1. V4Au2CN (P-3m1): PBEsol lowest optical phonon at the zone centre (negative if imaginary) 61.97 cm⁻¹
2. PbSnS2 (P3m1), neutral S vacancy (next to 3 Pb), 36-atom cell: rVV10 mean outward shift of the defect site's first shell of neighbours -0.134 Å, largest shift of a host atom 0.148 Å